When an isolated pair of neutral Sr and Sb atoms (lowest electronic state found, spin-unrestricted) is calculated with scalar-relativistic r2SCAN, the total spin squared ⟨S²⟩ at an interatomic distance of 0.3 Å is 8.75, the total spin squared ⟨S²⟩ at an interatomic distance of 0.35 Å is 3.77, the total spin squared ⟨S²⟩ at an interatomic distance of 0.4 Å is 3.75, the total spin squared ⟨S²⟩ at an interatomic distance of 0.45 Å is 3.76, the total spin squared ⟨S²⟩ at an interatomic distance of 0.5 Å is 8.76 and the total spin squared ⟨S²⟩ at an interatomic distance of 0.6 Å is 3.77.
When the point defect Br_C in cubic diamond (carbon) (charge state +1, free-carrier scattering neglected, defect concentration 1 × 10²⁰ cm⁻³) is calculated with PBEsol (partly with r2SCAN force constants) + T-matrix and Boltzmann transport (remark: the same calculation in r2SCAN missed its lab check on dopants that give free carriers; from a small supercell, whose images affect the defect strongly; the force constants are rough), the average inverse relaxation time for phonon-defect scattering at 4 THz is 5.2 ns⁻¹, the average inverse relaxation time for phonon-defect scattering at 6 THz is 160 ns⁻¹, the average inverse relaxation time for phonon-defect scattering at 8 THz is 420 ns⁻¹, the average inverse relaxation time for phonon-defect scattering at 12 THz is 120 ns⁻¹, the average inverse relaxation time for phonon-defect scattering at 16 THz is 140 ns⁻¹ and the average inverse relaxation time for phonon-defect scattering at 24 THz is 130 ns⁻¹.
We ran optB88-vdW//PBE0-D3(BJ) on the gas-phase reaction Hf(N(CH3)2)3Cp → Hf(CH3NCH2)(N(CH3)2)Cp + HN(CH3)2 (remark: not checked against measurements) and found that its ΔrH(298 K) is 222.3 kJ mol⁻¹.
We ran PBE0-D3(BJ)/SMD//B3LYP-D4 with 12 explicit outer waters on C₄H₆NO₄⁻ = C₄H₅NO₄²⁻ + H⁺ in water (ligand, in any protonation state: L-aspartate) (remark: the method's mean absolute error on like measurements is 1.6 log units) and found that its pKa value at 25 °C is 8.4.
We ran DFT (r2SCAN) on rocksalt yttrium arsenide [#225] (structure optimized with r2SCAN) and found that its ρ₀λ figure of merit in the constant-mean-free-path approximation is 103 ×10⁻¹⁶ Ω m².
We ran DD-r2SCAN on the point defect Y_Si in diamond cubic silicon (spin-polarized, total moment 1 μB at charge state 0 and 0 μB at charge state -1) and found that its configuration-coordinate difference ΔQ between the q = 0 and q = -1 equilibrium geometries is 4.07 amu^½ Å and its maximum displacement of any atom between the q = 0 and q = -1 geometries is 0.35 Å.
We ran B2GP-PLYP-D3(BJ)//ωB97X-D3(BJ) on the gas-phase ion-pair formation e⁻ + MoCl(PMe3)2 → MoCl(PMe3)⁻ + PMe3⁺ + e⁻ (remark: not checked against measurements; spin-contaminated; an electronic state is unsure) and found that its thermochemical onset at 0 K is 8.71 eV.
We ran DFT (LDA) on Ba-alloyed SrTiO₃ perovskite with 4 Ba on the Sr sublattice per 8 formula units (one quasi-random cell, (001) film at 0% biaxial strain, space group Cc) (remark: not checked against measurements; for one orientation of the dopants) and found that its calculated VBM–CBM gap is 1.95 eV.
When an O atom (neighbours Ga at 1.87 Å (which has 5 O), Zn at 1.97 Å (3 O), Zn at 2.04 Å (4 O), In at 2.40 Å (6 O); 2.4 Å from the defect) at an O vacancy (charge 0; the missing O was bonded to 1 Ga and 3 Zn; nearest metals Zn at 1.5 Å, Zn at 1.6 Å, Zn at 1.6 Å, Ga at 2.7 Å and In at 3.5 Å) in amorphous In-Ga-Zn oxide (In:Ga:Zn = 1:2:1) is calculated with r2SCAN with half a core hole (remark: such values missed their lab check; a learned potential made the glass), the O K-edge onset energy relative to that of the same atom in the defect-free cell is 0.10 eV and the O K-edge XAS centroid shift vs. the same atom in the defect-free structure is -0.44 eV.
We ran r2SCAN+rVV10 on pseudomorphic Ir on Co(0001) (1 monolayer) and found that its work function is 5.37 eV, its min. distance, first deposited layer to substrate cobalt atoms is 2.60 Å, its Bader charge per atom in the first layer is -0.22 e, its absolute Hirshfeld spin moment per atom of the top layer is 0.23 μB and its d-band center of the top layer relative to the Fermi level is -2.84 eV.
We ran r2SCAN + transition-state theory on interstitial H in amorphous In-Ga-Zn-O with an In:Ga:Zn atomic ratio of 1:3:2 (sample #5, 168 atoms) (remark: a learned potential made the glass; the activation energy is too high, to judge by measurements) and found that its lg(D / cm² s⁻¹) at 100 °C for q = +1 is -20.5, its lg(D / cm² s⁻¹) at 200 °C for q = +1 is -16.4, its lg(D / cm² s⁻¹) at 300 °C for q = +1 is -13.8 and its lg(D / cm² s⁻¹) at 400 °C for q = +1 is -12.0.
When a pair of neutral Cl and Ru atoms in vacuum (pair potential normalized to the Coulomb repulsion of the bare nuclei, lowest electronic state obtained) is calculated with scalar-relativistic r2SCAN (remark: not checked against measurements), the interatomic screening function at 2 Å separation is -0.000610.